We ran r2SCAN meta-GGA on trigonal Na6O2S (P-31m) and found that its K0 is 30 GPa.

We ran PET-MAD-S 1.6 (machine-learned potential) on In6BAs7 (R3m) and found that its K0 is 58 GPa.

When Ca2AuCu (Fm-3m) is calculated with HSE06 hybrid DFT, the K0 is 42 GPa.

We ran PET-OMat-S (machine-learned potential) on tetragonal ordered Ba0.5Ca0.5Si2 (I-4m2) and found that its K0 is 56 GPa.